Task: estimate the r²SCAN+rVV10 result for the reaction AlMe3 → AlMe2* + Me* (dissociative adsorption) on Rh(111) clean surface (surface supercell of 0.99 nm²) (remark: r2SCAN+rVV10's magnetism here may be an artefact).
Answer: Bader net atomic charge on the reacting Rh atom, transition state -0.24 e, Bader net atomic charge on the reacting Al atom, transition state 2.26 e and Bader net atomic charge on the reacting C atom, transition state -0.29 e